| formula | case | theory | remark | result |
|---|---|---|---|---|
| bare tetragonal SrTiO3(001), SrO-ended | ordered monolayer of C6H6O (R-OH → RO* + H*, R = phenyl, H* on a surface anion), 4.95 molecules per nm², 3 per cell | r²SCAN+rVV10 on rev-vdW-DF2 geometries | not checked against measurements | ΔE_rxn per molecule (vs uncoated surface + gas, negative if favourable) -1.79 eV |
| clean RuAl(110) surface | ordered monolayer of the amine C6H7N (R-NH2 → RNH2*, R = phenyl), 3.99 molecules per nm², 2 per cell | r²SCAN+rVV10 on rev-vdW-DF2 geometries | not checked against measurements; r2SCAN+rVV10's magnetism here may be an artefact | ΔE_rxn per molecule (vs uncoated surface + gas, negative if favourable) -1.30 eV; work function of the unfunctionalized surface 4.82 eV |
| (111) face of bare palladium | ordered monolayer of the amine C12H27N (R-NH2 → RNH2*, R = dodecyl), 5.09 molecules per nm², 1 per cell | BEEF-vdW on rev-vdW-DF2 geometries | not checked against measurements; r2SCAN+rVV10's magnetism here may be an artefact | ΔE_rxn per molecule (vs uncoated surface + gas, negative if favourable) -0.98 eV; work function of the unfunctionalized surface 5.48 eV |
| (111) face of bare rhodium | ordered monolayer of the sulfonic acid C4H10O3S (R-SO3H → RSO3* + ½ H2, R = butyl), 4.02 molecules per nm², 1 per cell | rev-vdW-DF2 | not checked against measurements | ΔE_rxn per molecule (vs uncoated surface + gas, negative if favourable) -1.38 eV; monolayer formation energy per unit area from the uncoated surface and the gas (negative if favourable) -5.5 eV/nm²; work function of the unfunctionalized surface 5.46 eV |
| Si(110) with every atop Si site capped by one H atom | ordered monolayer of the alkene C6H12 (Si-H* + R-CH=CH2 → Si-CH2CH2R*, R = butyl), 4.79 molecules per nm², 2 per cell | optB88-vdW on rev-vdW-DF2 geometries | not checked against measurements | ΔE_rxn per molecule (vs uncoated surface + gas, negative if favourable) -1.78 eV |
| (111) face of bare gold | ordered monolayer of the amine C6H7N (R-NH2 → RNH2*, R = phenyl), 3.92 molecules per nm², 2 per cell | optB88-vdW on rev-vdW-DF2 geometries | not checked against measurements; without the herringbone reconstruction; not every molecule is bonded to the surface | ΔE_rxn per molecule (vs uncoated surface + gas, negative if favourable) -1.07 eV |
| OH-saturated 4H-SiC(0001), each outermost Si carrying one OH | ordered monolayer of the silanetriol C6H7F9O3Si (O-H* + R-Si(OH)3 → O-Si(OH)2R* + H2O, R = 1H,1H,2H,2H-perfluorohexyl), 3.05 molecules per nm², 1 per cell | rev-vdW-DF2 | not checked against measurements; on the hexagonally stacked one of this polytype's two terraces; the silanes aren't cross-linked | ΔE_rxn per molecule (vs uncoated surface + gas, negative if favourable) -1.03 eV; monolayer formation energy per unit area from the uncoated surface and the gas (negative if favourable) -3.1 eV/nm² |
| bare monoclinic HfO2(001) | ordered monolayer of the carboxylic acid C7H5F9O2 (R-COOH → RCOO* + H*, R = 1H,1H,2H,2H-perfluorohexyl, H* on a surface anion), 1.9 molecules per nm², 1 per cell | BEEF-vdW on rev-vdW-DF2 geometries | not checked against measurements; the surface may rebuild to a lower form; includes a rearrangement of the surface | ΔE_rxn per molecule (vs uncoated surface + gas, negative if favourable) -2.82 eV |
| bare Pt(111) | ordered monolayer of the phosphonic acid C11H23O3P (R-PO(OH)2 → RPO3H* + ½ H2, R = undec-10-enyl), 3.75 molecules per nm², 1 per cell | r²SCAN+rVV10 on rev-vdW-DF2 geometries | not checked against measurements | ΔE_rxn per molecule (vs uncoated surface + gas, negative if favourable) -1.85 eV; work function of the unfunctionalized surface 5.84 eV |
| bare (001) face of tetragonal W2N adopting the β-Mo2N structure | ordered monolayer of the carboxylic acid C9H18O2 (R-COOH → RCOO* + ½ H2, R = octyl), 5.46 molecules per nm², 1 per cell | BEEF-vdW on rev-vdW-DF2 geometries | not checked against measurements; the uncoated surface has a lower, rebuilt form | ΔE_rxn per molecule (vs uncoated surface + gas, negative if favourable) -2.92 eV |
| bare (001)-oriented monoclinic ZrO2 surface | ordered monolayer of the amine C10H6F17N (R-NH2 → RNH2*, R = 1H,1H,2H,2H-perfluorodecyl), 1.86 molecules per nm², 1 per cell | BEEF-vdW on rev-vdW-DF2 geometries | not checked against measurements; the surface may rebuild to a lower form | ΔE_rxn per molecule (vs uncoated surface + gas, negative if favourable) -1.81 eV |
| hydroxylated α-phase Al2O3 (1-102) bearing 4.1/nm² terminal OH and 4.1/nm² bridging OH | ordered monolayer of the silanetriol C4H12O3Si (O-H* + R-Si(OH)3 → O-Si(OH)2R* + H2O, R = butyl), 4.11 molecules per nm², 1 per cell | r²SCAN+rVV10 on rev-vdW-DF2 geometries | not checked against measurements; the silanes aren't cross-linked | ΔE_rxn per molecule (vs uncoated surface + gas, negative if favourable) -2.28 eV |
| clean rutile TiO2(110) | ordered monolayer of the carboxylic acid C7H6O2 (R-COOH → RCOO* + H*, R = phenyl, H* on a surface anion), 2.61 molecules per nm², 1 per cell | rev-vdW-DF2 | not checked against measurements; sensitive to the slab's thickness | ΔE_rxn per molecule (vs uncoated surface + gas, negative if favourable) -1.93 eV; monolayer formation energy per unit area from the uncoated surface and the gas (negative if favourable) -5.0 eV/nm² |
| bare RuO2(110) | ordered monolayer of the sulfonic acid C8H18O3S (R-SO3H → RSO3* + H*, R = octyl, H* on a surface anion), 3.4 molecules per nm², 2 per cell | optB88-vdW on rev-vdW-DF2 geometries | not checked against measurements; r2SCAN+rVV10's magnetism here may be an artefact; without spin, though the layer may be magnetic | ΔE_rxn per molecule (vs uncoated surface + gas, negative if favourable) -3.52 eV |
| clean θ-TaN(0001) (Ta-terminated) | ordered monolayer of the phosphonic acid C12H27O3P (R-PO(OH)2 → RPO3H* + ½ H2, R = dodecyl), 3.84 molecules per nm², 2 per cell | optB88-vdW on rev-vdW-DF2 geometries | not checked against measurements; the uncoated surface has a lower, rebuilt form; a head's P has sunk onto the metal, so it's no plain phosphonate; a packing with broken molecules is lower, so the layer may not last; a proton has passed between the heads, so the equation gives their average form | ΔE_rxn per molecule (vs uncoated surface + gas, negative if favourable) -4.73 eV |
| clean NiAl(110) surface | ordered monolayer of the thiol C10H5F17S (R-SH → RS* + ½ H2, R = 1H,1H,2H,2H-perfluorodecyl), 2.47 molecules per nm², 2 per cell | BEEF-vdW on rev-vdW-DF2 geometries | not checked against measurements | ΔE_rxn per molecule (vs uncoated surface + gas, negative if favourable) -1.64 eV; work function of the unfunctionalized surface 4.89 eV |
| bare β-Ga2O3(010) | ordered monolayer of the carboxylic acid C9H18O2 (R-COOH → RCOO* + H*, R = octyl, H* on a surface anion), 2.91 molecules per nm², 2 per cell | BEEF-vdW on rev-vdW-DF2 geometries | not checked against measurements; the uncoated surface has a lower, rebuilt form | ΔE_rxn per molecule (vs uncoated surface + gas, negative if favourable) -2.71 eV |
| bare Re(0001) | ordered monolayer of the thiol C8H18S (R-SH → RS* + ½ H2, R = octyl), 4.36 molecules per nm², 2 per cell | rev-vdW-DF2 | not checked against measurements | ΔE_rxn per molecule (vs uncoated surface + gas, negative if favourable) -2.64 eV; monolayer formation energy per unit area from the uncoated surface and the gas (negative if favourable) -11.5 eV/nm²; work function of the unfunctionalized surface 5.28 eV |
| bare Al(111) | ordered monolayer of the phosphonic acid C12H27O3P (R-PO(OH)2 → RPO3* + H2, R = dodecyl), 4.15 molecules per nm², 2 per cell | optB88-vdW on rev-vdW-DF2 geometries | not checked against measurements; a thicker slab binds a little more weakly | ΔE_rxn per molecule (vs uncoated surface + gas, negative if favourable) -4.74 eV |
| bare WC(0001), ending in W | ordered monolayer of the phosphonic acid C8H19O3P (R-PO(OH)2 → RPO3H* + ½ H2, R = octyl), 4.55 molecules per nm², 1 per cell | BEEF-vdW on rev-vdW-DF2 geometries | not checked against measurements | ΔE_rxn per molecule (vs uncoated surface + gas, negative if favourable) -2.82 eV; work function of the unfunctionalized surface 5.09 eV |
| bare CoSi2(111), ending in a Si-Co-Si trilayer | ordered monolayer of the amine C4H11N (R-NH2 → RNH2*, R = butyl), 4.1 molecules per nm², 2 per cell | rev-vdW-DF2 | not checked against measurements; not every molecule is bonded to the surface | ΔE_rxn per molecule (vs uncoated surface + gas, negative if favourable) -1.04 eV; monolayer formation energy per unit area from the uncoated surface and the gas (negative if favourable) -4.3 eV/nm² |
| bare MgO(100) | ordered monolayer of the phosphonic acid C4H11O3P (R-PO(OH)2 → RPO3H* + H*, R = butyl, H* on a surface anion), 3.25 molecules per nm², 2 per cell | BEEF-vdW on rev-vdW-DF2 geometries | not checked against measurements | ΔE_rxn per molecule (vs uncoated surface + gas, negative if favourable) -2.20 eV |
| (111) face of bare iridium | ordered monolayer of the carboxylic acid C13H10O2 (R-COOH → RCOO* + ½ H2, R = biphenyl-4-yl), 3.93 molecules per nm², 2 per cell | rev-vdW-DF2 | not checked against measurements; a thicker slab probably binds a little more strongly | ΔE_rxn per molecule (vs uncoated surface + gas, negative if favourable) -1.40 eV; monolayer formation energy per unit area from the uncoated surface and the gas (negative if favourable) -5.5 eV/nm² |
| bare w-ZnO(10-10) | ordered monolayer of the thiol C2H6S (R-SH → RS* + H*, R = ethyl, H* on a surface anion), 3.98 molecules per nm², 2 per cell | BEEF-vdW on rev-vdW-DF2 geometries | not checked against measurements | ΔE_rxn per molecule (vs uncoated surface + gas, negative if favourable) -1.72 eV |